DFT results

compound & system & functional & remark & magnitude of the difference between its faces' vacuum levels [eV] \\
\hline
antipolar Pbca Hf0.5Zr0.5O2 (100) slab in vacuum (6 cation layers) & indexed on a 10.0 × 5.2 × 5.1 Å cell, Hf and Zr in alternate planes, with 2 HCl taken up on each face per 27 Å² cell & r²SCAN on r²SCAN+rVV10 geometries & not checked against measurements; sensitive to the arrangement of H & 0.00 \\